Calculated properties

CCSD(T)//PBE0-D3(BJ) predicts that the gas-phase reaction BiH2(OEt) → BiH2(OH) + C2H4 (remark: not checked against measurements) has a one-step enthalpic barrier at 298 K of 248.4 kJ/mol.

PBE0-D3(BJ)//ωB97X-D3(BJ) gives gas-phase abstraction from TaBr5 by CH3 to form TaBr4 and CH3Br (remark: the same calculation in ωB97M-V missed its lab check on activation energies; strong spin-orbit coupling is left out) an activation enthalpy ΔH‡ at 298 K for the doublet pathway from isolated reactants of 10.4 kJ/mol.

ωB97M-V//PBE0-D3(BJ) predicts that the gas-phase reaction CoCl2 + SiH4 → CoHCl + SiH3Cl (remark: not checked against measurements; oxidative addition wasn't searched) has a HTS − ΣH(separated reactants) at 298 K, one step of 75.0 kJ/mol, a one-step Gibbs free energy barrier at 298 K and 1 bar relative to the separated reactants of 108 kJ/mol, a one-step Gibbs free energy barrier at 500 K and 1 bar relative to the separated reactants of 133 kJ/mol and a one-step Gibbs free energy barrier at 700 K and 1 bar relative to the separated reactants of 157 kJ/mol.

CCSD(T)//PBE0-D3(BJ) predicts that the gas-phase reaction Pb(NEtMe)2 → PbH(NEtMe) + MeN=CHMe (remark: not checked against measurements) has a one-step enthalpic barrier at 298 K of 114.3 kJ/mol.

PBE0-D3(BJ)//ωB97X-D3(BJ) predicts that the gas-phase ligand exchange GeCl4 + Si2H6 → GeHCl3 + SiH3SiH2Cl (remark: not checked against measurements) has a singlet TS enthalpy relative to isolated reactants (T = 298 K) of 155.2 kJ/mol.

r²SCAN-D4//ωB97X-D3(BJ) gives the gas-phase reaction of WF6 with HN(CH3)2 to form W(N(CH3)2)F5 by proton transfer and HF elimination (remark: the same calculation in ωB97M-V missed its lab check on activation energies) a singlet TS enthalpy relative to isolated reactants (T = 298 K) of 75.2 kJ/mol.

PW6B95-D3(BJ)//ωB97X-D3(BJ) predicts that the gas-phase oxidative addition Rh(Me-amd)(CO) + NH3 → RhH(Me-amd)(NH2)(CO) (Me-amd: N,N'-dimethylacetamidinate) (remark: the same calculation in ωB97M-V missed its lab check on activation energies) has a singlet TS enthalpy relative to isolated reactants (T = 298 K) of 12.3 kJ/mol.

PW6B95-D3(BJ)//ωB97X-D3(BJ) gives the gas-phase reaction MoO2Br2 + Si(OH)(OSiH3)3 → MoO2(OSi(OSiH3)3)Br + HBr (second reactant: a molecular model of a lone silanol; surface modeled: silica) (remark: not checked against measurements) a singlet TS enthalpy relative to isolated reactants (T = 298 K) of 24.2 kJ/mol.

r²SCAN-D4//ωB97X-D3(BJ) predicts that the protolytic elimination of HF from TaF5 + H2O2 to form Ta(OOH)F4 in the gas phase (remark: the same calculation in ωB97M-V missed its lab check on activation energies; the saddle lies below the separated products) has a singlet TS enthalpy relative to isolated reactants (T = 298 K) of 2.3 kJ/mol.

CCSD(T)//ωB97X-D3(BJ) predicts that the gas-phase oxidative addition of SiH2Cl2 to PtCl2(CO)2 to form Pt(SiH2Cl)Cl3(CO)2 (remark: the same calculation in ωB97M-V missed its lab check on activation energies; part of the path wasn't followed, so the barrier may be higher; its basis overbinds saddles with such heavy atoms, so the barrier is probably too low) has a singlet TS enthalpy relative to isolated reactants (T = 298 K) of 189.8 kJ/mol.

CCSD(T)//PBE0-D3(BJ) gives the gas-phase reaction IrCl(CO)2 + H2 → IrH(CO)2 + HCl (remark: not checked against measurements; the saddle lies below the separated products; oxidative addition wasn't searched) a HTS − ΣH(separated reactants) at 298 K, one step of 41.2 kJ/mol.

ωB97M(2)//PBE0-D3(BJ) gives the gas-phase reaction AlCl2(NEtMe) → AlHCl2 + MeN=CHMe (remark: not checked against measurements; the saddle lies below the separated products) a one-step enthalpic barrier at 298 K of 147.3 kJ/mol.

ωB97M-V//ωB97X-D3(BJ) gives the gas-phase oxidative addition Ru(CH2CHCHCH2)(CO)2 + NH3 → RuH(CH2CHCHCH2)(NH2)(CO)2 (remark: this method missed its lab check on activation energies; part of the path wasn't followed, so the barrier may be higher) a singlet TS enthalpy relative to isolated reactants (T = 298 K) of 88.6 kJ/mol.

r²SCAN-D4//ωB97X-D3(BJ) predicts that the gas-phase protolysis MoO2Cl2 + H2O2 → MoO2(OOH)Cl + HCl (remark: the same calculation in ωB97M-V missed its lab check on activation energies) has a singlet TS enthalpy relative to isolated reactants (T = 298 K) of 22.0 kJ/mol.

ωB97M-V//ωB97X-D3(BJ) gives the formation of IrH(CH3O)(acac) from Ir(acac) and CH3OH via gas-phase oxidative addition (acac: acetylacetonate) (remark: this method missed its lab check on activation energies) a singlet TS enthalpy relative to isolated reactants (T = 298 K) of -65.3 kJ/mol.

PW6B95-D3(BJ)//ωB97X-D3(BJ) gives the gas-phase reaction HfI4 + SiCl(OSiH3)3 → HfClI3 + SiI(OSiH3)3 (second reactant: a molecular model of a chloride; surface modeled: silica) (remark: not checked against measurements; another of the model's groups binds in the highest saddle, which may lie too low) a singlet TS enthalpy relative to isolated reactants (T = 298 K) of 35.3 kJ/mol.

r²SCAN-D4//PBE0-D3(BJ) predicts that the gas-phase reaction Hf(NiPr2)4 → Hf(NHiPr)(NiPr2)3 + propene (remark: not checked against measurements) has a one-step enthalpic barrier at 298 K of 263.1 kJ/mol.

PW6B95-D3(BJ)//ωB97X-D3(BJ) predicts that the gas-phase protolysis MoO2Br2 + (CH3)3CNH2 → MoO2((CH3)3CNH)Br + HBr (remark: the same calculation in ωB97M-V missed its lab check on activation energies) has a singlet TS enthalpy relative to isolated reactants (T = 298 K) of 37.9 kJ/mol.

PW6B95-D3(BJ)//ωB97X-D3(BJ) gives the gas-phase protolysis Pt(CH3)3Cp + CH3OH → Pt(CH3O)(CH3)2Cp + CH4 (remark: the same calculation in ωB97M-V missed its lab check on activation energies) a singlet TS enthalpy relative to isolated reactants (T = 298 K) of 184.1 kJ/mol.

PW6B95-D3(BJ)//ωB97X-D3(BJ) (ωB97X-V for some structures) predicts that the gas-phase oxidative addition MoCp(CO)(NO) + CH3CH2I → Mo(C2H5)CpI(CO)(NO) (remark: the same calculation in ωB97M-V missed its lab check on activation energies; backside and radical paths weren't searched) has a singlet TS enthalpy relative to isolated reactants (T = 298 K) of -6.1 kJ/mol.

PBE0-D3(BJ) predicts that the gas-phase reaction VO(OiPr)3 + H2O → VO(OH)(OiPr)2 + iPrOH (remark: not checked against measurements; the barrier from the reactants' complex may be much higher) has a HTS − ΣH(separated reactants) at 298 K, one step of 45.3 kJ/mol and a ΔS^‡ of the elementary step at 298 K and 1 bar, vs. separated reactants of -142 J/(mol K).

PBE0-D3(BJ)//ωB97M-V gives the gas-phase reaction MoHBr3 → MoBr2 + HBr (remark: not checked against measurements; the products need a change of spin) a one-step enthalpic barrier at 298 K of 252.8 kJ/mol.

PW6B95-D3(BJ)//ωB97X-D3(BJ) gives the gas-phase reaction Si(CH3)3(N(CH3)2) + B(OH)(OSiH3)2 → Si(CH3)3(OB(OSiH3)2) + HN(CH3)2 (second reactant: a molecular model of boron's hydroxyl; surface modeled: silica) (remark: not checked against measurements; part of the path wasn't followed, so the barrier may be higher) a singlet TS enthalpy relative to isolated reactants (T = 298 K) of 40.0 kJ/mol.

PW6B95-D3(BJ)//ωB97X-D3(BJ) predicts that the gas-phase protolysis TaCl5 + CH3CH(CH3)OH → Ta(CH3CH(CH3)O)Cl4 + HCl (remark: the same calculation in ωB97M-V missed its lab check on activation energies) has a singlet TS enthalpy relative to isolated reactants (T = 298 K) of -15.7 kJ/mol.

r²SCAN-D4//PBE0-D3(BJ) predicts that the gas-phase reaction SnMe3(vinyl) → SnHMe3 + C2H2 (remark: not checked against measurements) has a one-step enthalpic barrier at 298 K of 303.3 kJ/mol.

r²SCAN-D4//PBE0-D3(BJ) predicts that the gas-phase reaction Hf(NMe2)3(NEtMe) → HfH(NMe2)3 + MeN=CHMe (remark: not checked against measurements; the saddle lies below the separated products) has a one-step enthalpic barrier at 298 K of 159.2 kJ/mol.

r²SCAN-D4//ωB97X-D3(BJ) gives the gas-phase ligand exchange VOCl3 + Al(CH3)3 → VO(CH3)Cl2 + Al(CH3)2Cl (remark: not checked against measurements) a singlet TS enthalpy relative to isolated reactants (T = 298 K) of -27.7 kJ/mol.

PBE0-D3(BJ)//ωB97X-D3(BJ) gives the gas-phase reaction Si(CH3)2(N(CH3)2)2 + HOSiH2OSiH2OH → Si(CH3)2(N(CH3)2)(OSiH2OSiH2OH) + HN(CH3)2 (second reactant: a molecular model of a pair of neighbouring silanols; surface modeled: silica) (remark: not checked against measurements; a proton relay through the neighboring OH wasn't searched, and can be far lower; part of the path wasn't followed, so the barrier may be higher) a singlet TS enthalpy relative to isolated reactants (T = 298 K) of 21.3 kJ/mol.

ωB97M-V//ωB97X-D3(BJ) predicts that the gas-phase reaction NH3 + cyclo[OSiH2OSiH2] → NH2SiH2OSiH2OH (second reactant: a molecular model of a siloxane ring of two Si; surface modeled: silica) (remark: not checked against measurements) has a singlet TS enthalpy relative to isolated reactants (T = 298 K) of 38.1 kJ/mol.

PBE0-D3(BJ)//ωB97X-D3(BJ) predicts that the gas-phase ligand-exchange reaction CuCl + SiH2I2 → CuI + SiH2ClI (remark: not checked against measurements) has a singlet TS enthalpy relative to isolated reactants (T = 298 K) of -49.3 kJ/mol.

ωB97M-V//ωB97X-D3(BJ) predicts that the gas-phase oxidative addition of CH3OH to RhCl(CO)2 to form RhH(CH3O)Cl(CO)2 (remark: this method missed its lab check on activation energies) has a singlet TS enthalpy relative to isolated reactants (T = 298 K) of 74.8 kJ/mol.

r²SCAN-D4//PBE0-D3(BJ) gives the gas-phase reaction Sn(NiPr2)4 → SnH(NiPr2)3 + iPrN=CMe2 (remark: not checked against measurements) a one-step enthalpic barrier at 298 K of 217.2 kJ/mol.